First-principles data

We ran PBEsol at r²SCAN's lattice on Be substituting for Al in α-Al2O3 (charge +1, C1 but nearly C3 symmetry, local vibrational mode: the highest of 2) (remark: its lab check passed, but had no case like this; may lie within the host's longitudinal optical band) and found that its harmonic wavenumber is 897 cm⁻¹.
When bulk GaAs (F-43m) in which 3.12% of the arsenic sites are occupied by silicon (impurity density 6.9×10²⁰ cm⁻³) (neutral dopants on a regular lattice, r2SCAN cell of the dopant-free crystal) is calculated with DFT (r2SCAN) (remark: not checked against measurements), the calculated ΔEg from dopant-induced strain only is 0.008 eV.
We ran DFT (r2SCAN) on glide on (111) with slip vector 1/2[1-10] in Al2Pt (Fm-3m) (cut between adjacent atomic planes with a spacing of 1.71 Å) (remark: not checked against measurements) and found that its γ_usf with in-plane atomic positions held fixed and relaxation along the plane normal is 1371 mJ/m², its fraction of the full slip at which the generalized stacking fault energy peaks, relaxed only along the normal is 0.5 and its ideal shear strength (atoms relaxed only normal to the slip plane) is 10.59 GPa.
When the reaction SiH2Cl2(g) → SiH2Cl* + Cl* (dissociative adsorption; SiH2Cl goes to the P atom and Cl to the Si atom) at the two atoms of one dimer (bare Si and bare P) on hydrogen-passivated (2×1) reconstruction of the silicon (001) surface, outside the reaction site (lateral cell area of 2.36 nm²) is calculated with HSE06-D3(BJ)//r²SCAN+rVV10 (remark: not checked against measurements), the adsorption energy before reaction (negative if bound) is -0.50 eV.
When the dissociative (e,2e) reaction of gas-phase RuClBr2 leading to neutral RuClBr and the Br⁺ ion is calculated with B2GP-PLYP-D3(BJ)//ωB97X-D3(BJ) (remark: not checked against measurements), the 0 K thermochemical threshold energy is 13.72 eV.
We ran LAK on r²SCAN geometries on an In atom (bonded to 6 O; 2.62 Å from the defect) at interstitial H (charge +1; as a hydroxyl; nearest metals In at 2.6 Å, In at 2.6 Å, In at 2.9 Å, In at 3.0 Å and In at 3.2 Å) in In2O3 (amorphous) (remark: such values missed their lab check, which had only other elements; a learned potential made the glass) and found that its ¹¹⁵In quadrupolar coupling constant C_Q is -215 MHz.
We ran ωB97M-V//r²SCAN+rVV10 on tricarbonyl(trimethylenemethane)ruthenium adsorbed on a full inhibitor layer of butanal (bound by butanal + H* → C4H9O*; 3.0 per nm²), less one molecule per cell, on hydroxylated m-ZrO2(-111) with 4.5 bridging OH/nm² (slab cell with a surface area of 1.33 nm²) (remark: not checked against measurements) and found that its energy of molecular adsorption, with negative values meaning bound is -1.07 eV.
When the reaction OH* + aniline → NHPh* + H2O on GaN(0001) with θ(OH) = 0.75 and θ(H2O) = 0.25 per top-layer Ga atom (1.05 nm² supercell, gas pressure 10 Pa) is calculated with transition-state theory on r²SCAN+rVV10 (remark: this method missed its lab check on sticking probabilities; other bonds change too; the polar slab has an unscreened field; the slab has a lower form), the Arrhenius activation energy referenced to the adsorbed state at 250 °C is 0.99 eV, the log10 of the first-order pre-exponential factor for reaction of the adsorbed species in s⁻¹ at 250 °C is 10.0, the lg(k/s⁻¹) for the reaction starting from the adsorbed state, 250 °C is 0.5, the log10 of the rate constant of the reverse reaction in s⁻¹ at 250 °C is 6.3 and the decadic logarithm of the reaction probability per incident molecule at 250 °C is -10.8.
When a cluster of 6 Co atoms on TiN(111) where the next N layer is replaced in full by F is calculated with r²SCAN+rVV10 (remark: an idealized termination; this method missed its lab check; reactions weren't searched for, so a lower one may exist), the ΔE (surface-bond-breaking vs lowest-energy intact configuration) is -0.99 eV.
When RhCp(CO)2 adsorbed on Al/Rh-terminated RhAl(110) is calculated with rev-vdW-DF2, the shortest Rh–Al bond length between adsorbate and surface is 2.56 Å, the shortest bond from adsorbate Rh to surface Rh is 2.81 Å, the shortest C–Rh bond length between adsorbate and surface is 2.00 Å, the length of the longest Rh-C bond within the adsorbed species is 2.34 Å, the longest C-C bond length in the adsorbate is 1.44 Å and the adsorbate C–O bond length is 1.19 Å.
We ran r²SCAN on HSE06 geometries on the complex formed by C substituting for O and C substituting for O in m-HfO2 (charge +1, spin 1/2, on the O site with 3 Hf at a mean 2.08 Å and the O site with 3 Hf at a mean 2.08 Å, about C1 symmetry, nucleus: Hf with 6 O at 2.05 to 2.21 Å and 1 C at 2.36 Å, 2.36 Å from the atom with the most spin) and found that its spin density integrated over the atom's Voronoi cell is 0.043 electrons.
When gaseous ZrCp(OH) (name: (cyclopentadienyl)(hydroxo)zirconium) is calculated with ωB97M-V//ωB97X-D3(BJ) (remark: not checked against measurements; a ground state's spin is unsure), the AEA is 0.20 eV and the vertical electron detachment energy of the anion is 0.27 eV.
When Sn(NMe2)4 adsorbed on bare Ir(111) (non-dissociative adsorption, θ = 0.98 nm⁻²) is calculated with r²SCAN+rVV10 (remark: partly dissociated, with a bond stretched by over 18%; at best metastable, as a reacted form is lower in r2SCAN+rVV10), the surface distortion energy is 0.25 eV, the adsorbate preparation energy is 2.70 eV, the adsorbate-surface interaction energy relative to the deformed fragments is -7.41 eV and the non-local van der Waals contribution to the adsorption energy is -1.51 eV.
We ran r²SCAN+rVV10 on HfO2 (polar orthorhombic, No. 29) doped with Sc on 3.12% of cation sites and H on 1.56% of anion sites (zero pressure, one Hf31ScO63H SQS) and found that its direction-averaged clamped-strain static permittivity is 20.8, its κ along the long axis a (static, fixed strain) is 18.5, its static dielectric constant along b at fixed strain is 22.3 and its low-frequency dielectric constant along [001], the polar axis, at constant strain is 21.4.
We ran PBE0-D3(BJ) on the gas-phase reaction InH2(hmds) → InH2 + hmds (hmds: bis(trimethylsilyl)amido) (remark: not checked against measurements) and found that its bond dissociation enthalpy at 298 K is 329.8 kJ/mol and its entropy of reaction at 298 K and 1 bar is 185 J/(mol K).
When a Br atom (bonded to 3 Ru of the surface) of reacted HBr (split into Br (on Ru) and H (on Ru)) on bare Ru(0001) (coverage 0.99 per nm²) is calculated with r²SCAN on r²SCAN+rVV10 geometries (remark: other products may be lower), the initial-state Bader charge of Br (no core hole) is -0.35 e, the Bader charge of Br with the core hole (hole charge included) is 0.04 e and the gain in QTAIM electron population of the adsorbate due to the core hole (exaggerates the charge transfer) is 0.62.
We ran r²SCAN+rVV10 on a Hf atom (in Cl3Hf; bonded to 3 Cl, and to As of the surface) of the adsorbed product of the step HfCl4 → HfCl3* + Cl* on pristine GaAs(110) (adsorbed at an areal density of 0.74/nm²) (remark: the product may have lower forms) and found that its length of the shortest hafnium–chlorine bond is 2.28 Å, its maximum bond distance r_max(Hf–Cl) is 2.33 Å, its adsorbate–substrate bond distance d(Hf–As) is 2.59 Å and its height above the topmost non-hydrogen atom of the adsorbate-free surface is 1.8 Å.
We ran RPBE on substitutional Si on the Ni site at the NiAl(110)/Ru(0001) coincidence interface (one solute per 0.93 nm² of interface, lattice-matched at 8:15 surface cells with a 30° twist, mismatch strain of -0.2% and -2.2% taken up by Ru) (remark: the same calculation in r2SCAN missed its lab check; an idealized interface, with no sites tried inside the Ru; the conductor would break within itself first) and found that its Rice-Wang embrittlement energy per solute atom, signed negative for embrittlers and positive for cohesion enhancers, solute ending up on the NiAl fracture surface is 0.63 eV.
We ran DFT (r2SCAN) on Gd-substituted polar orthorhombic HfO2 with Gd on 6.25% of cation sites and 1.56% of the O sites vacant to compensate it ((111) film, -1% biaxial strain, Hf30Gd2O63 SQS cell, single domain, axis 1 = long axis, axis 3 ∥ P (fluorite reference)) (remark: not checked against measurements) and found that its e33 is -1.31 C m⁻², its e31 is -1.36 C m⁻², its e32 is -1.40 C m⁻², its e15 is -0.20 C m⁻² and its e24 is 0.63 C m⁻².
When the process e⁻ + Ir(CO)(N2) → Ir(N2)⁻ + CO (DEA, gas phase) is calculated with r²SCAN-D4//ωB97X-D3(BJ) (remark: not checked against measurements; a ground state's spin is unsure), the 0 K thermochemical threshold energy is 1.77 eV.
When an O atom (bonded to 4 In; 2.49 Å from the defect) at an O vacancy (charge +2; the missing O was bonded to 3 In; nearest metals In at 2.1 Å, In at 2.3 Å, In at 2.5 Å, In at 2.9 Å and In at 3.4 Å) in amorphous mixed oxide of indium, gallium and zinc in the atomic proportions 10:1:1 is calculated with HSE06 on r²SCAN geometries (remark: such values missed their lab check; a learned potential made the glass; the sign means little, as η is near 1), the oxygen-17 quadrupolar coupling C_Q is -1.29 MHz.
We ran rev-vdW-DF2 on Co(C2H4)Cl adsorbed on Co(0001) and found that its shortest bond from adsorbate Co to surface Co is 2.23 Å, its shortest C–Co bond length between adsorbate and surface is 2.06 Å, its shortest Cl–Co bond length between adsorbate and surface is 2.36 Å, its adsorbate Co–C bond length is 2.04 Å, its length of the longest C-H bond within the adsorbed species is 1.13 Å and its d(C–C) in the adsorbate is 1.50 Å.
When the aqueous cleavage of the Si-N bond of Si(NH2)3-N(SiH3)2 (a cluster model of silicon nitride) by F⁻ with NH4⁺ (3 further explicit waters, etchant at 1 mol/L, its parts already together, associative path) is calculated with r²SCAN-D4/SMD//B3LYP-D4 (remark: this method missed its lab check), the Gibbs free energy of the reactant complex relative to the separated reactants at 25 °C is 15.5 kJ/mol, the ΔG_TS1 referenced to the separate reactants (Si–O bond making and H transfer, T = 25 °C) is 54.2 kJ/mol, the free energy of intermediate 1 (adduct) at 25 °C with respect to the separated reactants is -1.3 kJ/mol, the relative Gibbs energy of TS2 (hydrogen transfer, 25 °C, separated reactants as zero) is 3.1 kJ/mol, the relative free energy at 25 °C of the adduct formed as the second intermediate, with the sum of the isolated reactants set to zero is -22.8 kJ/mol and the Gibbs free energy of TS3 (Si-F bond formation) relative to the separated reactants at 25 °C is 20.3 kJ/mol.
When an O atom (bonded to 2 In and 1 Zn at 1.89 to 2.11 Å) in amorphous mixed oxide of indium, gallium and zinc in the atomic proportions 3:2:1 (defect-free quenched configuration #2) is calculated with DFT (r2SCAN) (remark: such values missed their lab check; a learned potential made the glass), the oxygen-17 quadrupolar coupling C_Q is 6.32 MHz and the η (EFG) is 0.60.